Simulation summary

bare GaAs(111)A-(2×2), reaction PH2C(CH3)3(g) → PHC(CH3)3* + H* (dissociative adsorption; PHC(CH3)3 goes to the Ga atom and H to the As atom) at two bonded surface atoms (bare Ga and bare As), periodic surface cell, 1.66 nm² | r2SCAN+rVV10 | d(P-Ga) of the new bond, product: 2.34 Å | d(H-As) of the new bond, product: 1.51 Å